Calculated properties

hybrid DFT (HSE06) run on wurtzite GaN (P63mc), Al on Ga's site next to Li on Ga's site, net spin 1 μB at charge -1 and 0 μB at charge -2 (remark: such values missed their lab check) finished: photoluminescence linewidth at 0 K for recombination of a conduction-band electron with the defect in charge state -1 = 0.47 eV
r2SCAN+rVV10 run on pristine CoSi2(111) slab with Si-Co-Si trilayer termination after Cl adsorption at 0.9 per nm², lateral cell area of 1.10 nm² (remark: from a provisional projection) finished: ⟨ICOHP⟩_Cl–Co for added Cl bonded to 1 Co and 1 Si = -1.22 eV, mean Cl–Co BO from ICOBI for added Cl bound to 1 Co and 1 Si = 0.20, Cl–Si ICOHP averaged over added Cl coordinated to 1 Co and 1 Si = -5.52 eV, avg. Cl–Si ICOBI, added Cl coordinated by 1 Co and 1 Si atoms = 0.67
r2SCAN+rVV10 run on β-Si3N4(0001) with 6.0 NH2/nm² and 6.0 NH/nm², band of the antisymmetric N-H stretch of NH2 bonded to Hf (3 modes per cell) at the reacting site before the step N-H* + N-Hf(NH2)3* → (N)2Hf(NH2)2* + NH3 (earlier: HfCl4 binds at N-H and loses Cl as HCl, then NH3 replaces the grafted group's Cl with NH2, releasing HCl (three times)), lateral cell size 1.5 nm² finished: average length of the stretching bonds = 1.013 Å, longitudinal interatomic force constant (Cartesian IFC) of the bond = 41.3 eV/Å²
binary-encounter-Bethe (BEB) theory on G0W0 levels//ωB97X-D3(BJ) run on gaseous OsF, name: osmium monofluoride (remark: not checked against measurements) finished: electron-impact ionisation rate coefficient for Maxwellian electrons at kT = 2 eV = 5.8e-16 m³/s, electron-impact ionisation rate coefficient for Maxwellian electrons at kT = 3 eV = 3.4e-15 m³/s, electron-impact ionisation rate coefficient for Maxwellian electrons at kT = 5 eV = 1.7e-14 m³/s, electron-impact ionisation rate coefficient for Maxwellian electrons at kT = 10 eV = 6.9e-14 m³/s
r2SCAN-D4/SMD//B3LYP-D4 run on OH⁻ attack on cluster-modeled low-k organosilicate (Si(CH3)(OH)2-CH3) in water with Si-C bond rupture, 3 extra explicit H2O, [etchant] = 1 M, associative pathway (remark: this method missed its lab check; the change with temperature is unreliable; B3LYP-D4 and ωB97M-V disagree, so the saddle may be misplaced) finished: log10 k (Eyring, per bond, k in s⁻¹, 80 °C, 1 M etchant) = -8.2
harmonic transition-state theory on r2SCAN+rVV10//rev-vdW-DF2 run on step N2H4* → NH2NH* + H* on p-cymene-precovered Ru(10-15) (0.6 p-cymene/nm²), 1.69 nm² cell, cymene: p-cymene (remark: the same calculation in rev-vdW-DF2 missed its lab check on clean surfaces' barriers; the search may have missed a lower arrangement of the layer) finished: log10 k_fwd (s⁻¹) at 200 °C = 8.1, log10 k_fwd (s⁻¹) at 300 °C = 9.0, log10 k_fwd (s⁻¹) at 400 °C = 9.6, log10 of the reverse rate coefficient in s⁻¹ per surface site at 300 °C, for unit coverages of the reacting species = 3.2
ωB97M-V/SMD//B3LYP-D4 with no outer waters run on the aqueous conversion of [La(C4H5O6)(H2O)7]²⁺ (square antiprismatic, singlet, ligand bound by 1 carboxyl O, protonated at alcohol O ×2 and carboxyl O) to [La(C4H5O6)(H2O)5]²⁺ (square antiprismatic, singlet, ligand bound by 2 alcohol OH and 1 carboxyl O, protonated at carboxyl O and coordinated alcohol O ×2), balanced by liquid water; ligand, in any protonation state: L-tartrate (remark: not checked against measurements) finished: ΔG⦵ at 25 °C = -3.5 kJ/mol
HSE06-D3(BJ)//r2SCAN+rVV10 run on Si(110), with one F on each top Si atom, etch step F2(g) → F (on the site's own Si and its neighbour Si) + F (on the site's own Si), with the surface's Si-Si parted (the first reaction of F2 near the Si-Si back bond of (*Si)(*SiF)SiF2; once the site has reacted with 1 F2), 1.25 nm² cell (remark: r2SCAN+rVV10 missed its lab check on barriers; another bond may react more easily) finished: ΔE‡ relative to the adsorbed reactants = 0.19 eV, ΔE‡ measured from the separated reactants = 0.14 eV, reverse barrier = 7.06 eV, overall activation energy (maximum energy increase from any state to any subsequent state) = 0.19 eV
RPBE on r2SCAN geometries run on PtAl2 (Fm-3m), vacancy-mediated Bi diffusion, on the Al sublattice, in a pair with one Al vacancy (remark: not checked against measurements; activation energies built on it missed their lab check) finished: migration energy for three-dimensional diffusion = 0.91 eV, energy of the highest solute–vacancy exchange transition state above the lowest-energy solute–vacancy pair = 0.81 eV
RPBE//r2SCAN+rVV10 run on α-cristobalite SiO2(101) at a hydroxyl coverage of 4.9 nm⁻² (one OH per silanol Si), reaction In-O-H* + ZnEt2 → In-O-ZnEt* + C2H6 (next cycle's ligand exchange; following O-H* + InMe3 → O-InMe2* + CH4 and then O-InMe2* + H2O → O-InMe(OH)* + CH4 and then O-InMe(OH)* + H2O → O-In(OH)2* + CH4; the grafted In is bonded to one O and one OH of the surface), periodic cell with a 1.63 nm² cross section (remark: r2SCAN+rVV10 missed its lab check on barriers; the starting surface has a lower form) finished: barrier height ΔE‡ referenced to the adsorbed reactant state = 1.06 eV, E(TS) − E(separated reactants) = 1.28 eV, maximum rise in energy from any state to a later one on the full reaction and desorption profile = 1.28 eV
LC-ωPBE-D3(BJ)/SMD//B3LYP-D4 run on Hf-O bond-breaking reaction in aqueous etching of Hf silicate by the F⁻ ion (cluster model Hf(OH)3-OSi(OH)3), 3 additional explicit waters, etchant concentration 1 mol/L, via initial coordination of the entering group to the metal (remark: this method missed its lab check; includes the metal's uptake of water; the metal may hold too few waters; forms with a further bridge, which can be much lower, were left out) finished: ΔG_RC relative to isolated reactants (T = 25 °C) = -46.2 kJ/mol, activation free energy from the separated reactants to the first transition state (Hf–F bond formation) at 25 °C = -4.6 kJ/mol
r2SCAN+rVV10 run on O/Mo(110) (2×1), 0.5 ML in threefold hollow sites, gain peak (mostly the up-and-down vibration of H bonded to three Mo) in the infrared difference spectrum (after less before, reacting groups only, field normal to the surface, 20 cm-1 line width) of the step N2H4 → NHNH2* + H* (N2H4 dissociates at a bond to H), lateral cell size 1.1 nm² (remark: such values missed their lab check in r2SCAN+rVV10; the product may have lower forms) finished: harmonic vibrational frequency = 1485 cm⁻¹
G0W0@ωB97X-D3(BJ)//ωB97X-D3(BJ) run on gaseous Te(NH2), name: amidotellurium (remark: not checked against measurements) finished: vertical ionization energy from occupied level 7 (counted from the HOMO, degenerate levels as one) = 13.6 eV, vertical ionization energy from occupied level 8 (counted from the HOMO, degenerate levels as one) = 17.3 eV, vertical ionization energy from occupied level 9 (counted from the HOMO, degenerate levels as one) = 18.9 eV, vertical ionization energy from occupied level 10 (counted from the HOMO, degenerate levels as one) = 19.8 eV, vertical ionization energy from occupied level 11 (counted from the HOMO, degenerate levels as one) = 27.1 eV
DFT (r2SCAN) run on zinc-blende ZnS (F-43m), Cl on S's site next to a vacancy of S, in its lowest form at each charge (remark: the pair may not be bound; not checked against measurements) finished: (3+/+) thermodynamic transition level above the valence band edge = 0.65 eV, shift per unit pressure of the (+3/+1) defect level measured from the valence band edge, E_T − E_V = -130 meV/GPa, pressure coefficient of E_C − ε(+3/+1) = 188 meV/GPa
ωB97M-V//ωB97X-D3(BJ) run on gaseous Cu(acac)(thf), name: (acetylacetonato)(tetrahydrofuran)copper finished: cation relaxation energy (E_relaxed − E_neutral geometry) = -0.53 eV
binary-encounter-Bethe (BEB) theory on G0W0 levels//ωB97X-D3(BJ) run on gaseous Mo(vtms)(CO)5, name: pentacarbonyl(vinyltrimethylsilane)molybdenum (remark: not checked against measurements) finished: electron-impact ionisation rate coefficient for Maxwellian electrons at kT = 2 eV = 1.5e-15 m³/s, electron-impact ionisation rate coefficient for Maxwellian electrons at kT = 3 eV = 9.4e-15 m³/s, electron-impact ionisation rate coefficient for Maxwellian electrons at kT = 5 eV = 5.4e-14 m³/s, electron-impact ionisation rate coefficient for Maxwellian electrons at kT = 10 eV = 2.7e-13 m³/s
r2SCAN+rVV10 run on one Sr atom on free-standing nanoporous graphene with a F-terminated one-ring pore (6 C atoms removed, 6 rim atoms each bonded to one F), as adsorbed (remark: the spin state depends on the k-mesh) finished: Hirshfeld magnetic moment of Sr = 0.00 Bohr magnetons, M_tot = 0.0 Bohr magnetons
hybrid DFT (HSE06) run on AlN, substitutional Fe on the Al site (Fe_Al), spin magnetic moments of 5 and 4 μB in charge states 0 and -1, respectively finished: acceptor ionization energy (0/-) = 3.35 eV, (0/-) thermodynamic transition level below the conduction band edge = 2.24 eV; vs observed: AlN (P63mc): defect level above the valence band = 3 eV (polycrystal, for Fe, acceptor, (-/0) transition, photoluminescence excitation spectroscopy), defect level above the valence band = 3 eV (polycrystal, for Fe, acceptor, (-/0) transition, Al site, PL excitation spectroscopy)
hybrid DFT (HSE06) run on Pca2₁ ZrO2 with 6.25% Tm on cation sites, compensated by vacancies on 1.56% of O sites, stress-free, one Zr30Tm2O63 SQS, monodomain, 1 = long axis, 3 = polarization direction with fluorite as the nonpolar reference (remark: not checked against measurements) finished: C11 = 337 GPa, C22 = 390 GPa, C33 = 389 GPa, C23 = 129 GPa, C13 = 102 GPa, C12 = 134 GPa
r2SCAN + T-matrix and Boltzmann transport run on alpha-Al2O3, substitutional Pt on the Al site (Pt_Al), orientationally averaged, 1×10²⁰ cm⁻³ defects in the -3 charge state, Pt displaced from the lattice site on relaxation, without phonon–carrier scattering (remark: this method missed its lab check on dopants that give free carriers; the defect's scattering is probably a little low; may not be converged in the phonon mesh) finished: κ_L reduction at room temperature = 49 %, Δ(1/κ) at room temperature = 25 m K/kW
RPBE on r2SCAN+rVV10 geometries run on one Fe atom on free-standing monolayer h-BN with a six-atom hole (one ring) whose 6 rim atoms each carry one H (remark: the same calculation in r2SCAN+rVV10 missed its lab check) finished: energy at the top of the pass-through barrier, relative to the atom far from the sheet = 0.25 eV, energy at the through-sheet saddle point with respect to an adatom on the defect-free sheet = 0.11 eV
harmonic transition-state theory on RPBE//rev-vdW-DF2 run on elementary step *SiH2CH3 → *SiHCH3 + *H on the Ni/Si-terminated (010) facet of NiSi in the cell setting with b < a < c (remark: the path may not begin at the reactant's pose; no saddle, as the path falls straight to the products) finished: log10 of the reverse rate coefficient in s⁻¹ per surface site at 300 °C, for unit coverages of the reacting species = 7.5
RPBE run on substitutional Sb at a Si site of the coincidence interface joining Si-terminated CoSi2(111) to body-centred cubic Ta(110), 1 solute per 1.22 nm², 5:8 surface unit cell match, twist angle 24.7°, Ta strain 0.5% and -1.5% (remark: not checked against measurements; an idealized interface, with no sites tried inside the Ta) finished: E_seg at the most stable segregation site, relative to a substitutional site in bulk CoSi2 (negative if bound) = -0.01 eV
RPBE//r2SCAN+rVV10 run on RuAl(110) surface carrying 4.0 F atoms per nm² on its terrace, etch step *RuF + *F → RuF2(g) (the Ru is an adatom, and takes F from the terrace), lateral cell area of 1.00 nm² (remark: not checked against measurements; its electronic state is in doubt; r2SCAN+rVV10's magnetism here may be an artefact; the open-shell product is less sure) finished: effective activation energy E_a,eff (largest uphill climb from any state to a later one, desorption included) = 3.61 eV